Calculated properties

RbCrVCl6 (space group P312) / v2-sregTM / maximum atom-resolved spin moment 3.041 μB
TiAlMo<sub>5</sub> (space group Fmm2, No. 42), pressure: 1.5 GPa / DFT (PBEsol) / calculated band gap E<sub>g</sub> 0.0 eV
Mg<sub>2</sub>Ge<sub>3</sub>ZnO<sub>6</sub> (space group Pm, No. 6) / r2SCAN+rVV10 / volumetric mass density 4.580 g/cm3 / avg. NN distance r<sub>NN</sub> 1.911 angstrom / lattice constant a 4.637 angstrom / lattice constant b 3.089 angstrom / unit-cell parameter c 10.88 angstrom / interaxial angle β in the conventional cell 95.32 °
Mg<sub>2</sub>Cd<sub>2</sub>ZnS<sub>5</sub> (space group R3m, No. 160) / DFT (PBEsol) / effective mass of electrons 0.26 m_0
SiC (silicon carbide) (space group P3m1, No. 156), ε<sub>biax</sub> = +1% in the (11-20) plane / hybrid DFT (HSE06) / effective mass of electrons 0.35 m_0 [lab value: unstrained SiC (α, wurtzite, P63mc): electron mass 0.6 m_e]
HgZnSeTe (space group Pmn2<sub>1</sub>, No. 31), -1% axial strain in the [100] direction / hybrid DFT (HSE06) (remark: doubtful) / calculated minimum direct energy gap 0.501 eV
TaPt<sub>2</sub>Se<sub>3</sub>Te<sub>3</sub> (space group Cm, No. 8), pressure: 4 GPa / DFT (r2SCAN) (remark: doubtful: the average over energy may be far from the value at the Fermi level itself, and can even change the other way) / density of states within about 0.2 eV of the Fermi energy 0.470 states/eV per atom
CuSnSb (space group F-43m, No. 216) / PET-OMAD-S (machine-learned potential) / lowest zone-centre optic mode frequency (negative when imaginary) 98.06 1/cm
Mg2ZnSnO4 (space group C2/m) / mBEEF / mean atomic volume 12 Å³ per atom
PbTiO<sub>3</sub> (PTO) (space group Amm2, No. 38) / AM05 / calculated band gap E<sub>g</sub> 1.9 eV
TiV<sub>2</sub>N (space group P4/nmm, No. 129) / r2SCAN+SOC / formation energy from the elements -1.0 eV/atom
C<sub>12</sub>H<sub>8</sub>N<sub>2</sub>Se<sub>4</sub> (space group P-1, No. 2) / rVV10 / shear modulus (VRH average) 8.62 GPa / E<sub>VRH</sub> 22.49 GPa / Hill-averaged Poisson ratio 0.304 / hole effective mass (harmonic mean over directions) 1.409 m_0
Rb<sub>2</sub>In<sub>2</sub>As<sub>2</sub>O (space group C2/m, No. 12) / MACE-MPA-0 (machine-learned potential) / mean atomic volume 28 Å³ per atom
NiPbH<sub>6</sub> (space group R-3m, No. 166) / DFT (r2SCAN) / volumetric mass density 6.189 g/cm3 / avg. NN distance r<sub>NN</sub> 1.626 angstrom / lattice constant a 4.617 angstrom / unit-cell parameter c 11.86 angstrom / mean H-site bond distance (CN = 2) 1.776 angstrom
rhombohedral lanthanum gallate (space group R-3c, No. 167), under +3.6% shear between [0001] and [1-100] / HSE06+BSE / index of refraction at 589 nm (excitons included) 2.180
CaWO4 (space group I41/a), +3% uniaxial strain along [001] / DFT (PBEsol) / total energy per atom referenced to zero strain 3.141 meV/atom / uniaxial tensile stress (negative in compression) 2.983 GPa